Calculated properties

compound, space group, method, volume [Å³/atom]
Zn₂AlVN₄, Pc, r2SCAN, 11.2